Calculated properties

Si vacancy near the SiO2/Si0.5Ge0.5(001) interface (Si0.5Ge0.5 strained to Si), 2.2 Å into the Si0.5Ge0.5 from interface 1, at a site bonded to 2 Ge + 2 Si; r²SCAN (remark: one site in one model; not converged with the cell's size; the same calculation in HSE06 missed its lab check); 0/-1 CTL relative to the Si0.5Ge0.5 VBM: 0.14 eV